Simulation summary

Calculations on the barium magnesium silicide Ba2Mg3Si4 (C2/m) with DFT-r2SCAN yield a formation energy of -0.41 eV/atom.